Formula; Symmetry; Case; Theory; Remark; Result
SbIn2As3; P-6m2; neutral In-on-Sb antisite, 24-atom cell, from the pure elements; LDA; -; formation energy -0.32 eV
PtTe₂; -; substitutional P on the Te site in a sheet, P doping level: 12.5%; PBE; doubtful; "total magnetic moment per cell 0.115 Bohr magnetons; highest spin moment of any atom 0.014 Bohr magnetons"
ordered Mg₀.₄Zn₀.₆O; Imm2, #44; substitutional N on the O site (site 3 of 3), N doping level: 10%; r2SCAN; doubtful; "total magnetic moment per cell 1 Bohr magnetons; highest spin moment of any atom 0.585 Bohr magnetons"
ScBiO₂S; P-6m2, #187; neutral Sc monovacancy, calculated in a cell of 30 atoms; PBEsol; -; "calculated largest spacing between adjacent energy levels near the Fermi level 2.026 eV; calculated HOMO-LUMO gap 0.000 eV"